PbSnSSe in R-3m, (10-10) surface, 4.8 Å film / PBEsol (remark: doubtful: a label or description may not fit the structure that was computed) / surface energy γ: 0.30 J m⁻²
Sr3Cu2Ge3 in Cmcm, (001) surface, 7.9 Å film / WC (remark: doubtful: it includes the strain energy of another functional's geometry) / surface energy γ: 0.98 J m⁻²
Ti2TaNbC4 in P4mm, (110) surface, 4.4 Å film / MACE-MPA-0 (machine-learned potential) / surface energy γ: 2.08 J m⁻²
tetragonal Cs₂CuAuCl₂Br₄ in I4/mmm, #139, (100)-oriented surface, 3.7 Å thick film / HSE06 / surface energy γ: 0.10 J m⁻²
tetragonal NbNiSi in P4/nmm, #129, (100)-oriented surface, 5.3 Å thick film / LDA (remark: doubtful: it includes the strain energy of another functional's geometry) / surface energy γ: 3.05 J m⁻²
cubic TiMo₃ in Fm-3m, #225, (110)-oriented surface, 8.8 Å thick film / SCAN+rVV10 (remark: doubtful: it includes the strain energy of another functional's geometry) / surface energy γ: 2.95 J m⁻²
MgScGa in F-43m, (110) surface, 6.8 Å film / LDA (remark: doubtful: it includes the strain energy of another functional's geometry) / surface energy γ: 1.23 J m⁻²
tetragonal TiNb₂Si₂ in P4/mbm, #127, (101)-oriented surface, 9.2 Å thick film / HSE06 (remark: doubtful: it includes the strain energy of another functional's geometry) / surface energy γ: 2.90 J m⁻²
orthorhombic CuPtSb in Cmce, #64, (110)-oriented surface, 9.8 Å thick film / r2SCAN / surface energy γ: 1.05 J m⁻²
η-AuSn₄ in Ccce, #68, (001)-oriented surface, 6.5 Å thick film / PET-MAD-S 1.6 (machine-learned potential) / surface energy γ: 0.41 J m⁻²
rhombohedral Ag₆Al in R-3, #148, (11-20)-oriented surface, 7.6 Å thick film / r2SCAN / surface energy γ: 1.09 J m⁻²
In2VO5 in Cmcm, (001) surface, 10.3 Å film / PBEsol / surface energy γ: 0.60 J m⁻²